We ran PBEsol on the RbFe₂As₂ (101) surface (I4/mmm, no. 139) (slab thickness = 7.2 Å) and found that its surface energy σ is 0.97 J/m². When the (010) surface of BiSb (bismuth antimonide) (P2₁/m, no. 11) (slab thickness = 6.7 Å) is calculated with HSEsol, the electron affinity (EA) is 4.36 eV.